With r2SCAN+rVV10, we obtain for the 2D heterostructure HfSSe/PtSeTe (remark: unreliable, as it has next to no gap) a binding energy of 14.5 meV/Å², a spacing of 3.63 Å and an interface dipole of 0.158 eV.
Calculations on R-3c Al2O3 (0001) with a F-43m CuI (110) overlayer with r2SCAN+rVV10 with HSE06 band edges yield a valence offset (film less substrate) of 2.38 eV and a conduction offset (film less substrate) of -3.26 eV.
With r2SCAN+rVV10, we obtain for Au(111) on W-ended WC(0001) (tungsten carbide structure) a work of separation of 4.25 J/m², a work of adhesion (at most twice the metal's surface energy) of 2.45 J/m², a contact angle of 0 degrees and a spacing of 2.24 Å.
With r2SCAN+rVV10 with HSE06 band edges, we obtain for P6_3mc ZnO (0001)B with a Pmc2_1 AlInN2 (010) [wurtzite (10-10)] overlayer, lattice match 4 a valence offset (film less substrate) of -0.207 eV and a conduction offset (film less substrate) of -0.214 eV.